According to r2SCAN+rVV10 with HSE06 band edges, monoclinic NbAs2(001) on cubic BaZrO3(110) (remark: this method failed a lab check: a barrier's change between two metals on one substrate) has an n-type Schottky barrier of 0.59 eV and a p-type Schottky barrier of 4.09 eV.

At the r2SCAN with HSE06 band edges level, the NbAu2/InP(001) interface (remark: this method failed its lab check) shows an n-type Schottky barrier of 0.35 eV and a p-type Schottky barrier of 0.98 eV.

At the r2SCAN+rVV10 with HSE06 band edges level, ML WSi2N4/As(01-12) (remark: this method failed a lab check: a barrier's change between two contacts, against spectra) shows an n-type Schottky barrier of 1.398 eV and a p-type Schottky barrier of 1.296 eV.

At the r2SCAN with HSE06 band edges level, the Pb/CdSe(0001) interface (remark: this method failed a lab check: a barrier's change between two contacts on one III–V crystal; this method failed a lab check: a barrier's change between two nitrides or other such compounds on Si or Ge) shows an n-type Schottky barrier of -0.25 eV and a p-type Schottky barrier of 1.66 eV.

According to r2SCAN+rVV10 with HSE06 band edges, Pt(111) on ZnO(11−20) (wurtzite structure) has an n-type Schottky barrier of 0.60 eV. As measured, Pt on ZnO has a Schottky barrier for electrons of 0.75 eV (300 K, vacuum cleaved, photoresponse).

At the r2SCAN with HSE06 band edges level, Re on GaAs(110) (remark: this method failed a lab check: a barrier's change between two contacts on one III–V crystal; this method failed a lab check: a barrier's change between two nitrides or other such compounds on Si or Ge) shows an n-type Schottky barrier of 0.39 eV and a p-type Schottky barrier of 0.84 eV. Experimentally, Re on GaAs has a Schottky barrier for electrons of 0.87 eV (film, 1e+16 carriers per cm³, MOCVD-grown GaAs, metal deposited in UHV, I-V).

At the r2SCAN+rVV10 with HSE06 band edges level, P-6m2 ZrTe(11-20) on P-421m BaTe3(100) (remark: this method failed a lab check: a barrier's change between two metals on one substrate) shows an n-type Schottky barrier of 0.45 eV and a p-type Schottky barrier of 0.93 eV.

According to r2SCAN with HSE06 band edges, the HfW2/c-BN(001) interface (remark: this method failed its lab check) has an n-type Schottky barrier of 3.51 eV and a p-type Schottky barrier of 2.27 eV.

At the r2SCAN+rVV10 with HSE06 band edges level, MAX-phase Ti2AlN(0001) on orthorhombic RuP2(001) (remark: this method failed a lab check: a barrier's change between two metals on one substrate) shows an n-type Schottky barrier of 0.55 eV and a p-type Schottky barrier of 0.50 eV.

At the HSE06 level, substitutional Se on the Si site at the WSi2(110)/Si(001) interface (sheet concentration of 1.12×10¹⁴ atoms/cm²) (remark: an idealized interface; the same calculation in r2SCAN failed its lab check) shows an n-type Schottky barrier height of 0.74 eV and a valence-band Schottky barrier of 0.41 eV.

According to r2SCAN+rVV10 with HSE06 band edges, Cu(001) on La-ended La2SiO5(010) (X1 oxyorthosilicate structure) has an n-type Schottky barrier of 2.48 eV.

At the r2SCAN+rVV10 with HSE06 band edges level, TaN(10-10) (P-6m2) on cubic SrTiO3(100) (remark: this method failed a lab check: a barrier's change between two metals on one substrate) shows an n-type Schottky barrier of 0.19 eV and a p-type Schottky barrier of 3.15 eV.